{"compound": "cubic Ba2TiGeO6", "space_group": "Fm-3m, #225", "method": "DFT-HSE06", "calculated band gap [eV]": 4.19}
{"compound": "tetragonal Mg2PtO4", "space_group": "I-42d, #122", "system": "O vacancy defect (v(O))", "method": "the study of a defect (r²SCAN, against HSE06's band edges)", "mid-gap defect formation energy in the most favourable chemical-potential limit [eV]": 2.58}
{"compound": "tetragonal La2CePN5", "space_group": "P4/ncc, #130", "method": "DFT-r2SCAN", "mean atomic volume [Å³/atom]": 14.4}
{"compound": "tetragonal La2InO2", "space_group": "I4/mmm, #139", "method": "DFT-r2SCAN", "formation energy per atom [eV atom⁻¹]": -2.66}
{"compound": "orthorhombic Au4Ga2Ge7", "space_group": "Amm2, #38", "method": "DFT-r2SCAN", "D_calc [g/cm^3]": 8.59, "energy above the lowest-energy combination of other phases [meV per atom]": 91, "energy of cohesion [eV atom⁻¹]": 3.56, "density of states at the Fermi energy [per eV per atom]": 0.28}
{"compound": "orthorhombic BiRhHf15Ti7O48", "space_group": "Cmm2, #35", "method": "r²SCANh", "calculated band gap [eV]": 2.07}
{"compound": "monoclinic Hf2O3S", "space_group": "P21/c, #14", "method": "DFT-r2SCAN", "calculated band gap [eV]": 2.60}
{"compound": "monoclinic SnIrI5", "space_group": "P21, #4", "system": "(001) face", "method": "DFT-r2SCAN", "ionization potential (IP) [eV]": 6.28}
{"compound": "rhombohedral Sc2CCl2", "space_group": "R-3m, #166", "method": "r²SCAN+rVV10", "mean atomic volume [Å³/atom]": 18.0}
{"compound": "monoclinic HfNbS4", "space_group": "P2/m, #10", "method": "r²SCAN+rVV10", "D_calc [g/cm^3]": 5.32, "energy above the lowest-energy combination of other phases [meV per atom]": 64, "energy of cohesion [eV atom⁻¹]": 5.75, "density of states at the Fermi energy [per eV per atom]": 0.39}
{"compound": "tetragonal GaTh2N2", "space_group": "P4/nmm, #129", "method": "DFT (LDA)", "magnetic moment per atom [μB per atom]": 0.00}
{"compound": "tetragonal NaSr5Ca2MnMo7O32", "space_group": "P-4, #81", "method": "DFT-HSE06", "calculated band gap [eV]": 2.40}
{"compound": "cubic Zr6Pd16Zn7", "space_group": "Fm-3m, #225", "system": "(111) face", "method": "DFT-r2SCAN", "surface formation energy [J m-2]": 1.60}
{"compound": "orthorhombic CsMgBi", "space_group": "Cmcm, #63", "method": "HSE06 with spin-orbit coupling", "calculated band gap [eV]": 0.23}
{"compound": "TbIrSi", "space_group": "Pnma", "method": "DFT-r2SCAN", "D_calc [g/cm^3]": 11.69, "energy above the lowest-energy combination of other phases [meV per atom]": -14, "density of states at the Fermi energy [per eV per atom]": 0.36}
{"compound": "tetragonal KTbCl4", "space_group": "P4/nbm, #125", "system": "(211) face, against: Si", "method": "r²SCAN+rVV10", "remark": "about 0.4 eV less on a face of like energy; 4f levels left out", "semi-local DFT ionization potential (IP) [eV]": 7.47, "semilocal electron affinity χ = E_vac − EC [eV]": 3.56}